Simulation summary

- beta-NaFeO2-type lithium gallium sulfide: G0W0 with the Wannier-Mott model (from r2SCAN) G0W0-BSE energy of the first direct exciton 4.75 eV
- TlNi<sub>2</sub>SbTe<sub>2</sub> (#194): r2SCAN modulus of rigidity (G) 15 GPa, Young modulus 40 GPa
- sodium thallium silver oxide (Na<sub>3</sub>TlAg<sub>2</sub>O<sub>6</sub>) (#12): r2SCAN+rVV10 V/N 12.8 A^3/atom
- nickel manganese iodide (NiMnI<sub>2</sub>) (#160): HSE06 computed energy gap 2.03 eV
- Rb2NiF5 (P4/mmm): HSE06 formation enthalpy -2.54 eV atom⁻¹
- zirconium palladium phosphide (ZrPdP) (#194): r2SCAN B<sub>0</sub> 164 GPa
- UNbO<sub>4</sub>(OH)<sub>2</sub> (#7): HSE06 computed direct band gap 3.51 eV
- potassium yttrium copper selenide (K<sub>2</sub>YCuSe<sub>3</sub>) (#11): HSE06 computed energy gap 0.57 eV
- yttrium molybdenum boride (YMoB<sub>3</sub>) (#63): PBE V/N 11.2 A^3/atom
- NaSbSe<sub>2</sub> (#227): r2SCAN+rVV10 density 4.98 g/cm^3, decomposition energy ΔE<sub>d</sub> (compound minus competing phases) 27 meV atom⁻¹, atomization energy per atom 3.06 eV atom⁻¹ [measured: NaSbSe2 (β, NaCl type, high-temperature modification, Fm-3m): density 4.68 g/cm³ (directly measured, not X-ray density)]
- TcMnAs (P-62m), transition: Curie: r2SCAN linear response, Monte Carlo T<sub>C</sub> (linear response) 610 K
- Th3P4-type Th<sub>3</sub>As<sub>4</sub>: r2SCAN magnetic moment 0.00 μ_B/atom
- lithium scandium niobium carbide (Li<sub>4</sub>Sc<sub>2</sub>Nb<sub>2</sub>C<sub>3</sub>) (#164): r2SCAN modulus of rigidity (G) 28.9 GPa, Young modulus 71.8 GPa
- K<sub>4</sub>(CO<sub>3</sub>)(O<sub>2</sub>) (#8): r2SCAN density 2.20 g/cm^3, decomposition energy ΔE<sub>d</sub> (compound minus competing phases) 37 meV atom⁻¹, atomization energy per atom 4.11 eV atom⁻¹
- lithium manganese iron oxide (LiMnFeO<sub>4</sub>) (#31): r2SCAN+U formation enthalpy -1.92 eV atom⁻¹
- Mn<sub>2</sub>FeSbO<sub>6</sub> (#146): r2SCAN+U formation enthalpy -1.87 eV atom⁻¹